Calculated properties

amorphous HfO2 with 6.7 OH per nm², reaction O-[C3H9Si]* + Hf(NMe2)4 → O-Hf(NMe2)3* + [C3H9Si]NMe2 (Hf(NMe2)4 = tetrakis(dimethylamido)hafnium) at a full inhibitor layer of methoxytrimethylsilane (bound by SiMe3(OMe) + H* → SiC3H9* + CH4O; 2.5 per nm²), 1.19 nm² cell by optB88-vdW//r²SCAN+rVV10 (remark: not checked against measurements; an unconfirmed saddle; one patch of a glass that a learned potential made; other bonds change too) → transition-state energy (relative to the separated reactants) 0.61 eV, activation barrier (from the adsorbed state) 1.77 eV
model SiOCH: methylated a-SiO₂, 2.8 Si-CH₃ nm⁻², 1.4 OH nm⁻², reaction Ru(tmm)(CO)3 → Ru(tmm)(CO)2* + CO (Ru(tmm)(CO)3 = tricarbonyl(trimethylenemethane)ruthenium) at a full inhibitor layer of methanesulfonic acid (bound by MeSO3H + OH* → CH3SO3* + H2O; 0.7 per nm²), 1.45 nm² cell by optB88-vdW//r²SCAN+rVV10 (remark: not checked against measurements; one patch of a glass that a learned potential made; the slab may have a lower form) → transition-state energy (relative to the separated reactants) 1.09 eV, activation barrier (from the adsorbed state) 1.73 eV, shift of the transition-state energy by the inhibitor (inhibited less uninhibited surface, each at its best site) 0.14 eV, reaction energy (from the separated reactants to the adsorbed products) 0.87 eV, reaction energy (from the separated reactants to the separated products) 1.18 eV
W(110) (clean surface), reaction RuCp2 → Ru(C5H5)* + C5H5* (RuCp2 = bis(cyclopentadienyl)ruthenium), 1.13 nm² cell by r²SCAN+rVV10 (remark: this method missed its lab check on barriers; a higher saddle may lie on the way; crowded by its periodic images) → transition-state energy (relative to the separated reactants) -3.63 eV, largest barrier from a minimum on the path itself 0.54 eV
Pt(111) (clean surface), reaction Ru(tmm)(CO)3 → C7H5O3Ru* + H* (by C-H scission; Ru(tmm)(CO)3 = tricarbonyl(trimethylenemethane)ruthenium) at a full inhibitor layer of aniline (bound by aniline → aniline*; 1.8 per nm²), 1.67 nm² cell by optB88-vdW//r²SCAN+rVV10 (remark: not checked against measurements; the inhibitors move aside, over an unknown barrier; the top may be a constrained point on the way into the layer) → transition-state energy (relative to the separated reactants) -0.03 eV, shift of the transition-state energy by the inhibitor (inhibited less uninhibited surface, each at its best site) 2.18 eV
Cu(111) (clean surface), reaction Hf(NEtMe)4 → C12H31HfN4* + H* (by C-H scission; Hf(NEtMe)4 = tetrakis(ethylmethylamido)hafnium) at a full inhibitor layer of acetic acid (bound by AcOH → C2H3O2* + ½ H2; 6.7 per nm²), less one molecule per cell,, 1.48 nm² cell by rev-vdW-DF2//r²SCAN+rVV10 (remark: not checked against measurements; an unconfirmed saddle; the inhibitors move aside, over an unknown barrier) → transition-state energy (relative to the separated reactants) 0.95 eV, activation barrier (from the adsorbed state) 1.57 eV, shift of the transition-state energy by the inhibitor (inhibited less uninhibited surface, each at its best site) 1.71 eV
Ru(0001) (clean surface), reaction [C2H5O]* + Ru(tmm)(CO)3 → [C2H5O]Ru(tmm)(CO)2* + CO (Ru(tmm)(CO)3 = tricarbonyl(trimethylenemethane)ruthenium) at a full inhibitor layer of ethanol (bound by EtOH → C2H5O* + ½ H2; 5.7 per nm²), less one molecule per cell,, 1.57 nm² cell by r²SCAN+rVV10 (remark: not checked against measurements; the top may be a constrained point on the way into the layer) → transition-state energy (relative to the separated reactants) -0.11 eV
2×1-reconstructed Si(100) with both atoms of each dimer terminated by one H apiece, reaction Si-H* + Mo(NMe2)4 → Si-Mo(NMe2)3* + HNMe2 (Mo(NMe2)4 = tetrakis(dimethylamido)molybdenum), 1.18 nm² cell by r²SCAN+rVV10 (remark: this method missed its lab check on barriers; a higher saddle may lie on the way) → transition-state energy (relative to the separated reactants) -0.01 eV
amorphous Ta₂O₅ network, reaction Ta-O + NH3 → Ta-NH2 + H-O of one molecule with one Ta-O bond, at one 2.04 Å bond picked for a low transition state, with the attacked Ta bonded to 6 O, and the leaving O to 2 Ta at an angle of 159° to the bond by r²SCAN+rVV10 (remark: barely checked against measurements; a learned potential made the glass; other bonds change too; probably about 0.2 eV too low, to judge by coupled cluster on molecules; the search is unsure in glasses with a metal; the attacked bond doesn't fully break; includes a lasting rearrangement of the glass; a higher saddle may lie on the way) → transition-state energy (relative to the free gas and the empty glass) -0.05 eV
amorphous Si4O5N2, reaction Si-N + HF → Si-F + H-N of one molecule with one Si-N bond, at one 1.62 Å bond picked for a low transition state, with the attacked Si bonded to 3 N and 1 O, and the leaving N to 2 Si at an angle of 142° to the bond by r²SCAN+rVV10 (remark: barely checked against measurements; a learned potential made the glass; probably about 0.2 eV too low, to judge by coupled cluster on molecules; the highest of 3 saddles; the attacked bond doesn't fully break; a higher saddle may lie on the way) → transition-state energy (relative to the free gas and the empty glass) -0.28 eV, activation barrier (from the molecule's lowest state beside the bond) 0.30 eV
pristine TiN(100), reaction [C2H6N]* + Mo(C6H6)2 → [C2H6N]Mo(C6H6)* + C6H6 at a full inhibitor layer of bis(dimethylamino)dimethylsilane (bound by SiMe2(NMe2)2 → SiC4H12N* + C2H6N*; 1.1 per nm²), 1.78 nm² cell by r²SCAN+rVV10 (remark: not checked against measurements; a structure isn't fully relaxed; from a constrained structure, not a true saddle; the true top may be higher) → transition-state energy (relative to the separated reactants) 1.38 eV
organosilicate glass (SiCOH) with two methyl groups to three Si (modelled as Si27C18O45H54), reaction Si-CH3 + H2 → Si-H + CH4 of one molecule with one Si-CH3 bond, at one 1.84 Å bond picked for a low transition state, with the attacked Si bonded to 3 O and 1 C, and the leaving C to 3 H and 1 Si at angles of 110°, 111° and 112° to the bond by PBE0-D3(BJ) on r²SCAN+rVV10 geometries (remark: barely checked against measurements; the glass is a bond-switching model; other bonds change too; probably about 0.2 eV too low, to judge by coupled cluster on molecules) → transition-state energy (relative to the free gas and the empty glass) 2.92 eV, activation barrier (from the molecule's lowest state beside the bond) 3.05 eV
Mo(110) (clean surface), reaction Hf(NMe2)4 → C8H23HfN4* + H* (by C-H scission; Hf(NMe2)4 = tetrakis(dimethylamido)hafnium) at a full inhibitor layer of pyridine (bound by pyridine → C5H4N* + ½ H2; 4.6 per nm²), less one molecule per cell,, 1.54 nm² cell by optB88-vdW//r²SCAN+rVV10 (remark: not checked against measurements) → transition-state energy (relative to the separated reactants) 0.15 eV, activation barrier (from the adsorbed state) 0.94 eV, shift of the transition-state energy by the inhibitor (inhibited less uninhibited surface, each at its best site) 2.92 eV, reaction energy (from the separated reactants to the adsorbed products) -0.44 eV
amorphous Si₃N₄ film surface with NH₂ and NH site densities of 4.3 and 4.3 nm⁻², respectively, reaction Mo(CO)6 → MoC6O6(NH2)* (in which the surface's Si-N bond parts, with what it took from the surface in brackets) at a full inhibitor layer of butylamine (bound by BuNH2 → C4H11N*; 1.7 per nm²), 1.16 nm² cell by ωB97M-V//r²SCAN+rVV10 (remark: not checked against measurements; its edge-sharing tetrahedra may be unusually reactive; one patch of a glass that a learned potential made; the slab has a lower form) → transition-state energy (relative to the separated reactants) 0.64 eV, activation barrier (from the adsorbed state) 1.30 eV, shift of the transition-state energy by the inhibitor (inhibited less uninhibited surface, each at its best site) -0.52 eV, reaction energy (from the separated reactants to the adsorbed products) -0.55 eV
a-Al₂O₃ with an OH site density of 7.2 sites/nm², reaction O-H* + GaCl3 → O-GaCl2* + HCl, 1.11 nm² cell by optB88-vdW//r²SCAN+rVV10 (remark: r2SCAN+rVV10 missed its lab check on barriers; one patch of a glass that a learned potential made; other bonds change too; the saddle covers only part of the step; the slab has a lower form) → transition-state energy (relative to the separated reactants) -0.80 eV
Cu native-oxide surrogate, Cu₂O(100) with 5.6 bridging OH per square nanometer, reaction O-[C4H12NSi]* + MoCl5 → O-MoCl4* + [C4H12NSi]Cl at a full inhibitor layer of bis(dimethylamino)dimethylsilane (bound by SiMe2(NMe2)2 + H* → SiC4H12N* + C2H7N; 1.4 per nm²), 1.43 nm² cell by HSE06-D3(BJ)//r²SCAN+rVV10 (remark: not checked against measurements) → transition-state energy (relative to the separated reactants) 0.17 eV
a-TiO₂ with an OH site density of 4.1 sites/nm², reaction O-[C3H9Si]* + MoO2Cl2 → O-MoOCl2(O[C3H9Si])* at a full inhibitor layer of (dimethylamino)trimethylsilane (bound by SiMe3(NMe2) + H* → SiC3H9* + C2H7N; 3.4 per nm²), 1.46 nm² cell by optB88-vdW//r²SCAN+rVV10 (remark: not checked against measurements; one patch of a glass that a learned potential made) → transition-state energy (relative to the separated reactants) 0.68 eV, activation barrier (from the adsorbed state) 1.29 eV, reaction energy (from the separated reactants to the adsorbed products) -0.61 eV